K2Na3Ag3Se4 [Cm] was studied in PBE, where its atomic volume equals 28.9 A^3/atom.